Calculated properties

| crystal | symmetry | theory | result |
|---|---|---|---|
| Ga2CoFe5 | Pbam, orthorhombic | r2SCAN | mean Bader basin volume V_Bader of Fe 11.7 Å3; mean Bader basin volume V_Bader of Co 12.1 Å3; mean Bader basin volume V_Bader of Ga 13.0 Å3 |
| WAmMnKO6 | P2_1, monoclinic | r2SCAN+U | mean Bader basin volume V_Bader of K 16.5 Å3; mean Bader basin volume V_Bader of Mn 9.8 Å3; mean Bader basin volume V_Bader of Am 16.9 Å3; mean Bader basin volume V_Bader of W 8.6 Å3; mean Bader basin volume V_Bader of O 12.8 Å3 |
| NiCdCs2F6 | Fm-3m, cubic | r2SCAN+U | mean Bader basin volume V_Bader of Cs 28.9 Å3; mean Bader basin volume V_Bader of Cd 14.0 Å3; mean Bader basin volume V_Bader of Ni 9.0 Å3; mean Bader basin volume V_Bader of F 13.4 Å3 |
| PdMo2Hf3 | Cmmm, orthorhombic | r2SCAN | mean Bader basin volume V_Bader of Hf 14.6 Å3; mean Bader basin volume V_Bader of Mo 21.3 Å3; mean Bader basin volume V_Bader of Pd 21.9 Å3 |